Computed values

1. BaSrTi2O6 (P4/mmm): DFT (r2SCAN) (remark: doubtful: it includes the strain energy of another functional's geometry) formation enthalpy -3.45 eV/atom
2. Co3 Fe2 Pt3 (No. 160): MACE-MPA-0 (machine-learned potential) formation enthalpy 0.02 eV/atom
3. Al1 Ga1 Na2 O4 (No. 7): DFT-PBEsol formation enthalpy -2.28 eV/atom
4. As2 B4 N1 P1 (No. 25): PBE+D3(BJ) formation enthalpy 0.31 eV/atom
5. Pt2 Zn3 (No. 194): DFT (r2SCAN) formation enthalpy -0.35 eV/atom
6. Ni6SiSe2 (I4mm): DFT-PBEsol formation enthalpy -0.39 eV/atom
7. Ga2 Re1 (No. 194): DFT-PBEsol (remark: doubtful: it includes the strain energy of another functional's geometry) formation enthalpy 0.36 eV/atom
8. Ga2 Nb1 O8 Sb1 (No. 8): r2SCAN+D3(BJ) (remark: doubtful: it includes the strain energy of another functional's geometry) formation enthalpy -2.13 eV/atom
9. Bi1 Cr1 Cu1 Pb2 (No. 136): DFT-PBE formation enthalpy 0.32 eV/atom
10. La1 Si6 (No. 125): DFT-PBE (remark: doubtful: it includes the strain energy of another functional's geometry) formation enthalpy 0.03 eV/atom
11. Mg1 N2 Si1 (No. 187): r2SCAN+rVV10 formation enthalpy 0.39 eV/atom
12. As1 B3 N1 P1 (No. 8): DFT-PBEsol formation enthalpy -0.09 eV/atom
13. Pb3Ag3AsP2 (P-6): WC (remark: doubtful: it includes the strain energy of another functional's geometry) formation enthalpy 0.09 eV/atom
14. rock-salt CdO: DFT (LDA) (remark: doubtful: it includes the strain energy of another functional's geometry) formation enthalpy -1.14 eV/atom [experiment: formation enthalpy = -258.35 kJ/mol (monteponite)]
15. CrTaO4 (Cmcm): DFT-PBE formation enthalpy -2.34 eV/atom
16. Ag2 Br1 Cl3 Hg2 (No. 25): r2SCAN+D4 (remark: doubtful: it includes the strain energy of another functional's geometry) formation enthalpy -0.50 eV/atom